First-principles data

Calculations on ZnO (P63mc) with Sc on 6.25% of the Zn sites (2.6×10²¹ cm⁻³) (periodic array of neutral dopants, at the undoped r2SCAN lattice) with r2SCAN (remark: the same calculation in HSE06 missed its lab check) yield a Δm*_opt/m*_opt due to SOC (rigid-band undoped host, same electron count) of 0.0 %.